Computed values

r²SCAN gives V6CrAl (space group Pm-3) (remark: metallic, and in good metals electrons carry most of the heat) a bulk over shear modulus of 2.11, a longitudinal sound speed of 6.74 km/s, a transverse sound speed of 3.63 km/s, a mean sound speed of 4.05 km/s, a Debye temperature of 509 K and a minimum lattice thermal conductivity of 1.4 W/(m K).
r²SCAN gives tetragonal Sr<sub>2</sub>Pd<sub>3</sub>AlSi<sub>4</sub> (space group P-4m2, No. 115) (remark: metallic, and in good metals electrons carry most of the heat) a bulk over shear modulus of 2.17, a longitudinal sound speed of 5.32 km/s, a transverse sound speed of 2.85 km/s, a mean sound speed of 3.18 km/s, a Debye temperature of 357 K and a minimum lattice thermal conductivity of 0.87 W/(m K).
r²SCAN predicts that tetragonal Y<sub>5</sub>RuPd<sub>4</sub> (space group P4/mmm, No. 123) (remark: metallic, and in good metals electrons carry most of the heat) has a bulk over shear modulus of 2.59, a longitudinal sound speed of 4.46 km/s, a transverse sound speed of 2.25 km/s, a mean sound speed of 2.52 km/s, a Debye temperature of 272 K and a minimum lattice thermal conductivity of 0.65 W/(m K).
r²SCAN+rVV10 gives RbCuMgSe2 (space group Cmme) a bulk over shear modulus of 2.14, a longitudinal sound speed of 3.14 km/s, a transverse sound speed of 1.69 km/s, a mean sound speed of 1.88 km/s, a Debye temperature of 188 K and a minimum lattice thermal conductivity of 0.41 W/(m K).
r²SCAN+rVV10 gives (C2H6OS)(CH2Cl2) (space group P-1) a bulk over shear modulus of 1.89, a longitudinal sound speed of 3.29 km/s, a transverse sound speed of 1.83 km/s, a mean sound speed of 2.04 km/s, a Debye temperature of 270 K and a minimum lattice thermal conductivity of 0.76 W/(m K).
r²SCAN gives rhombohedral La<sub>2</sub>SF<sub>4</sub> (space group R-3m, No. 166) a bulk over shear modulus of 2.31, a longitudinal sound speed of 5.39 km/s, a transverse sound speed of 2.82 km/s, a mean sound speed of 3.16 km/s, a Debye temperature of 371 K and a minimum lattice thermal conductivity of 0.96 W/(m K).
r²SCAN+rVV10 predicts that C12H8Cl2MnN4 (space group P21/c) has a bulk over shear modulus of 3.22, a longitudinal sound speed of 3.62 km/s, a transverse sound speed of 1.70 km/s, a mean sound speed of 1.91 km/s, a Debye temperature of 252 K and a minimum lattice thermal conductivity of 0.77 W/(m K).
r²SCAN predicts that cubic Nb<sub>6</sub>BiSb (space group Pm-3, No. 200) (remark: metallic, and in good metals electrons carry most of the heat) has a bulk over shear modulus of 2.19, a longitudinal sound speed of 5.35 km/s, a transverse sound speed of 2.85 km/s, a mean sound speed of 3.18 km/s, a Debye temperature of 357 K and a minimum lattice thermal conductivity of 0.87 W/(m K).
r²SCAN predicts that rhombohedral BaZnCr<sub>2</sub>O<sub>8</sub> (space group R-3, No. 148) has a bulk over shear modulus of 1.77, a longitudinal sound speed of 4.66 km/s, a transverse sound speed of 2.64 km/s, a mean sound speed of 2.94 km/s, a Debye temperature of 369 K and a minimum lattice thermal conductivity of 0.98 W/(m K).
r²SCAN gives monoclinic Sc<sub>3</sub>PSe<sub>2</sub> (space group C2/m, No. 12) (remark: metallic, and in good metals electrons carry most of the heat) a bulk over shear modulus of 1.54, a longitudinal sound speed of 6.10 km/s, a transverse sound speed of 3.60 km/s, a mean sound speed of 3.99 km/s, a Debye temperature of 438 K and a minimum lattice thermal conductivity of 1.0 W/(m K).
r²SCAN+rVV10 predicts that monoclinic NaBC<sub>6</sub>H<sub>3</sub>F<sub>5</sub> (space group P2<sub>1</sub>, No. 4) has a bulk over shear modulus of 3.06, a longitudinal sound speed of 3.61 km/s, a transverse sound speed of 1.72 km/s, a mean sound speed of 1.94 km/s, a Debye temperature of 261 K and a minimum lattice thermal conductivity of 0.80 W/(m K).
r²SCAN gives orthorhombic AgMgPt<sub>2</sub>O<sub>6</sub> (space group Cmmm, No. 65) a bulk over shear modulus of 4.62, a longitudinal sound speed of 5.17 km/s, a transverse sound speed of 2.12 km/s, a mean sound speed of 2.40 km/s, a Debye temperature of 317 K and a minimum lattice thermal conductivity of 1.0 W/(m K).